Calculations on orthorhombic ZnGa2GeN4 (Cmc21, orthorhombic) with r²SCAN yield a bulk elastic modulus of 192 GPa.
With r²SCAN, we obtain for cubic Nb7N8 (Fm-3m, cubic) a bulk elastic modulus of 291 GPa.
Calculations on MgRhIn (I4mm) with r²SCAN yield a bulk elastic modulus of 97 GPa.
Calculations on orthorhombic NdAsSe (Pnma, orthorhombic) with r²SCAN yield a bulk elastic modulus of 76 GPa.
With GGA-PBEsol, we obtain for CaZr2MoIn2 (P4/mmm) a bulk elastic modulus of 82 GPa.
With r²SCAN, we obtain for monoclinic Sc4TaN5 (C2/m, monoclinic) a bulk elastic modulus of 240 GPa.
With r²SCAN+rVV10, we obtain for trigonal Ga3AsSe2 (P3m1, trigonal) a bulk elastic modulus of 38 GPa.
With r²SCAN, we obtain for hexagonal HfRuSi (P-62m, hexagonal) a bulk elastic modulus of 214 GPa.
With r²SCAN+rVV10, we obtain for tetragonal KInTe2 (I4/mcm, tetragonal) a bulk elastic modulus of 22 GPa.
Calculations on orthorhombic RuIr3BeSi2 (Pnma, orthorhombic) with r²SCAN yield a bulk elastic modulus of 272 GPa.
Calculations on tetragonal CuFe4AlS8 (P-4, tetragonal) with r²SCAN yield a bulk elastic modulus of 44 GPa.
With r²SCAN, we obtain for Li5Pd4Pt (P4/m) a bulk elastic modulus of 88 GPa.